DFT results

N_i at the Σ3(111)[1-10] STGB in bcc Mo, 1 N/(0.17 nm² GB), tension ⊥ GB, T = 0 K, fixed lateral cell, 30-site bicrystal, min. width 4.5 Å, GB–GB distance 14 Å, ε vs. clean bicrystal length, tension > 0
functional: GGA-PBEsol
remark: a rearranged structure's, as it has already given way in part
normal stress (at 15% strain): 31.0 GPa
normal stress (at 18% strain): 34.5 GPa
normal stress (at 21% strain): 37.1 GPa